## La4AsS7 (P-4m2)
r²SCAN+SOC results
average DOS within approximately ±0.4 eV of the Fermi level: 0.172 states/eV per atom

## Ti2Nb2CrN5 (R-3m), R-3m order with 29% unlike pairs
r2SCAN meta-GGA results
average DOS within approximately ±0.4 eV of the Fermi level: 0.353 states/eV per atom
spin polarisation near the Fermi level: -12.31 %
largest single-site spin moment (m_max): 2.461 Bohr magnetons

## SrOsFeO6 (#162)
DFT (PBEsol) results
remark: not the ground state
average DOS within approximately ±0.4 eV of the Fermi level: 0.452 states/eV per atom
spin polarisation near the Fermi level: -22.89 %
largest single-site spin moment (m_max): 2.158 Bohr magnetons

## CuClI (#1), ordering with P1 symmetry, 50% of pairs unlike
DFT (PBEsol) results
average DOS within approximately ±0.4 eV of the Fermi level: 0.539 states/eV per atom
E_rel (reference: P-1 ordering, 54% unlike pairs): 9.722 meV atom⁻¹

## Sn2Ta2SSe7 (#156)
optB88-vdW results
average DOS within approximately ±0.4 eV of the Fermi level: 0.354 states/eV per atom

## HgPb3S2SeTe (#107)
SCAN+rVV10 results
average DOS within approximately ±0.4 eV of the Fermi level: 0.181 states/eV per atom

## Ba7Bi3O2 (I4/mmm)
rMS-RPBEl results
average DOS within approximately ±0.4 eV of the Fermi level: 0.458 states/eV per atom

## Hf4NbS8Te2 (#156), +2% [11-20] uniaxial strain
r²SCAN+rVV10 results
average DOS within approximately ±0.4 eV of the Fermi level: 0.289 states/eV per atom
total energy per atom referenced to zero strain: 3.367 meV atom⁻¹
longitudinal stress in uniaxial tension (+) or compression (−): 2.345 GPa

## orthorhombic perovskite CaVO3
r2SCAN meta-GGA results
average DOS within approximately ±0.4 eV of the Fermi level: 0.368 states/eV per atom
spin polarisation near the Fermi level: 92.09 %
largest single-site spin moment (m_max): 1.022 Bohr magnetons

## Cr4ZrSe8 (#164), +2.25% biaxial strain parallel to (0001)
OFR2 results
average DOS within approximately ±0.4 eV of the Fermi level: 0.342 states/eV per atom
spin polarisation near the Fermi level: 60.44 %
largest single-site spin moment (m_max): 2.924 Bohr magnetons

## WTiMo2S8 (Imm2)
r²SCAN+rVV10 results
average DOS within approximately ±0.4 eV of the Fermi level: 0.255 states/eV per atom

## Fe6PtNi (P4/mmm), P4/mmm order with 33% unlike pairs
r2SCAN meta-GGA results
remark: doubtful: it relaxed to a cell whose proportions differ from the given one's by over 8%
average DOS within approximately ±0.4 eV of the Fermi level: 0.705 states/eV per atom
spin polarisation near the Fermi level: -62.80 %
largest single-site spin moment (m_max): 3.028 Bohr magnetons